Computed values

Crystal; Symmetry; Case; Functional; d_min(Co–N), q = +2 [angstrom]; Displacement of Co from the lattice site in charge state +2 [angstrom]; d_min(Co–N), q = +1 [angstrom]; Displacement of Co from the lattice site in charge state +1 [angstrom]; d_min(Co–N), q = 0 [angstrom]; Displacement of Co from the lattice site in charge state 0 [angstrom]
Al₇BN₈; Cm, No. 8; Co_B, alloy with an ordered atomic arrangement; DD-RSH-CAM; 1.89; 0.20; 1.89; 0.22; 1.94; 0.09